Calculated properties

Calculations on the (11-20) surface of YInSnBr6 (P312) (7.4 Å film) with GGA-PBEsol yield an electron affinity of 3.1 eV.
Calculations on the (11-20) surface of GaAl3N3As (P3m1) (6.5 Å film) with HSE yield an electron affinity of 3.4 eV.
With r²SCAN+D3(BJ), we obtain for a sheet of Cl2PRh (P3m1, #156) (3-layer) (remark: doubtful) an electron affinity of 6.9 eV.
Calculations on the (001) surface plane of Ti8Zn (I4/mmm, #139) (3.9 Å slab) with r²SCAN yield an electron affinity of 3.6 eV.
Calculations on the (001) surface of CsVSe2 (C2/c) (5.3 Å film) with HSE yield an electron affinity of 3.5 eV.
With HSEsol, we obtain for a neutral Se vacancy in a sheet of InSbSeTe2 (35-atom cell) (remark: doubtful) an electron affinity of 4.6 eV.
Calculations on the (010) surface plane of BaCl4Pd (Pbcn, #60) (12.4 Å slab) with r²SCAN yield an electron affinity of 4.2 eV.
Calculations on the (001) surface plane of Na4Se4Sn (P-421c, #114) (10.9 Å slab) with HSE yield an electron affinity of 3.7 eV.
Calculations on a sheet of YHBrI (P63mc) (3 layers) with HSE06+D3 (remark: doubtful) yield an electron affinity of 2.3 eV.
With HSE, we obtain for the (010) surface plane of BiSb3Se6 (P21/m, #11) (8.0 Å slab) an electron affinity of 4.0 eV.
With TM, we obtain for the (11-20) surface plane of SSeTlY (P63mc, #186) (10.1 Å slab) an electron affinity of 2.5 eV.
Calculations on the (010) surface plane of ordered AgCl0.5Br0.5 (Fmm2, #42) (5.9 Å slab) with WC yield an electron affinity of 4.0 eV.
Calculations on the (110) surface plane of H6PtRb2 (Fm-3m, #225) (6.0 Å slab) with HSE yield an electron affinity of 1.0 eV.
Calculations on the (010) surface plane of AsCdNa (Pnma, #62) (8.9 Å slab) with PBEsol+D3(BJ) yield an electron affinity of 3.8 eV.
With GGA-PBEsol, we obtain for the (010) surface plane of BaF4Mg (Cmc21, #36) (21.9 Å slab) an electron affinity of 1.4 eV.
Calculations on the (001) surface plane of Lu2O5Ti (Cmcm, #63) (15.4 Å slab) with HSE03 yield an electron affinity of 1.1 eV.
Calculations on the (010) surface plane of O2Zr (C2/m, #12) (16.3 Å slab) with vdW-DF3-opt1 yield an electron affinity of 2.9 eV. As measured, O2Zr (phase not stated) has an electron affinity of 2.07 eV.
Calculations on the (11-20) surface of CaAuP (P63/mmc) (8.5 Å film) with GGA-PBEsol yield an electron affinity of 3.4 eV.
With LDA, we obtain for the (11-20) surface plane of Cl6GeScTl (P312, #149) (10.0 Å slab) an electron affinity of 3.7 eV.
Calculations on a sheet of S3SeSnZr (Pmn21, #31) (3-layer) with HISS+SOC (remark: doubtful) yield an electron affinity of 6.0 eV.
With GGA-PBEsol, we obtain for the neutral V_C defect (site 1 of 3) in a sheet of B2C8CuN8 (19-atom host supercell) (remark: doubtful) an electron affinity of 6.7 eV.
Calculations on the (100) surface plane of AmClO (P4/nmm, #129) (7.9 Å slab) with HSEsol (remark: doubtful) yield an electron affinity of 3.2 eV.
Calculations on the (010) surface plane of AgCuSnTe3 (P21/m, #11) (6.4 Å slab) with r²SCAN yield an electron affinity of 4.8 eV.
With HSE, we obtain for the (010) surface plane of ordered PbS0.25Se0.25Te0.5 (Cm, #8) (4.4 Å slab) an electron affinity of 3.2 eV.
With HSE, we obtain for a sheet of PtSe4Sn (C2/m, #12) (1 monolayer) an electron affinity of 4.5 eV.
Calculations on the (010) surface of AgBi2S3Cl (P21/m) (7.9 Å film) with GGA-PBEsol yield an electron affinity of 4.3 eV.
Calculations on a neutral S-on-Ga antisite (next to 1 Ga, 2 S and 1 Se) in a sheet of Ga2SeS (32-atom cell) with r²SCAN+D3(BJ)-ATM (remark: doubtful) yield an electron affinity of 5.2 eV.
With PBEsol+D3(BJ), we obtain for the (100) surface plane of ordered Mg0.2Hg0.4Zn0.4Se (I-4m2, #119) (6.2 Å slab) an electron affinity of 4.3 eV.
Calculations on a sheet of MgSnO2 (Pmm2) (1 layer) with HISS (remark: doubtful) yield an electron affinity of 1.7 eV.
Calculations on the (100) surface of Sr2AlGeAs (P21/m) (14.6 Å film) with HSE yield an electron affinity of 2.8 eV.
With PBEsol+D3, we obtain for the (110) surface plane of As2CaHgSr (Cmc21, #36) (12.7 Å slab) an electron affinity of 2.0 eV.
Calculations on the (110) surface of AlSb (P42/mnm) (13.3 Å film) with HISS+SOC yield an electron affinity of 4.2 eV. In experiments on AlSb (F-43m), the electron affinity is 3.65 eV (single crystal, (110) face, photoelectric threshold minus gap).